Calculated properties

Formula, Symmetry, Method, Remark, Result
SnHfZn2N4, P21, DFT (r2SCAN), -, ρ 7.48 g/cm3; cohesive energy of the solid 4.56 eV atom⁻¹
Zn3SbTe2, P3m1, r²SCAN+rVV10, -, ΔHf -0.30 eV atom⁻¹
Nb2LaO6, Pmma, DFT (r2SCAN), the magnetic order is undecided, maximum local moment m_max 0.10 Bohr magnetons; saturation magnetic polarisation Js 0.04 T; absolute spin polarisation at the Fermi level 52 %; min(E_non-FM) − EFM 3 meV per magnetic atom
Al6Mn, Cmcm, DFT (r2SCAN), -, total magnetic moment per atom 0.00 μ_B/atom
BaPt2Au, R-3m, DFT-PBEsol, -, atomic volume 24.8 Å³/atom
AlSi4C4N, R3m, r²SCAN+rVV10, -, total magnetic moment per atom 0.00 μ_B/atom
InAu3Ag3, Cm, DFT (r2SCAN), -, ΔHf -0.12 eV atom⁻¹
SnLaPb2TlSe5, R3m, "Meep, on r²SCAN with the gap of HSE06", -, 365 nm extinction ratio as a wire-grid polarizer 50.8 dB; WGP transmittance at 365 nm 59 %